With r2SCAN, we obtain for the hexagonal Hf4GaSnN2 (11-20) surface (space group P-6m2) (thickness t = 4.8 Å) a surface energy γ of 1.74 J m-2.

With PBEsol, we obtain for the trigonal TaMoN2 (11-20) surface (space group P-3m1) (thickness t = 8.6 Å) a surface energy γ of 2.71 J m-2.